Q: What does HSE give for ZnAl2O4 spinel in Fd-3m, cubic ((111) in-plane biaxial strain of +2.4%)?
A: The lattice parameter a is 8.188 Å, the D_calc is 4.441 g/cm^3, the mean nearest-neighbour distance is 1.934 Å, the shortest Al–neighbor distance in the first coordination shell is 1.926 Å, the maximum first-shell Al–neighbour separation r_max is 1.948 Å and the lattice strain perpendicular to the (111) planes is -1.276 %.
In experiments on unstrained ZnAl2O4 (gahnite, Fd-3m), the density is 4.55 g/cm³ (specific gravity of mineral). In experiments on unstrained ZnAl2O4 (gahnite, spinel, Fd-3m), a = 8.085 Å (299 K, X-ray diffraction).